MgHgCd$_{2}$Te$_{4}$ [Pmm2]; HISS; electron effective mass m*: 0.12 m₀
Ge$_{5}$C$_{3}$ [I$\bar{4}$2m]; PBEsol (remark: doubtful: the gap is so narrow that the bands may be inverted); electron effective mass m*: 0.12 m₀
KRbBr$_{2}$F$_{2}$ [Cmcm]; PBEsol; electron effective mass m*: 1.00 m₀
BaCaCdSe3 [Cmcm]; LDA; electron effective mass m*: 0.19 m₀
ZnPb$_{5}$S$_{6}$ [P$\bar{3}$m1]; MGGAC; electron effective mass m*: 0.30 m₀
BaSr2WO6 [C2/m]; mTASK (remark: doubtful); electron effective mass m*: 1.24 m₀
Al5AsSb4 [R3m]; HSE06; electron effective mass m*: 0.15 m₀
RbMgAsBrCl5 [P1]; LDA; electron effective mass m*: 1.27 m₀